DFT results

When Nb4Na2O11 (space group Cc) is calculated with r²SCAN, the bulk modulus B_0 is 132 GPa.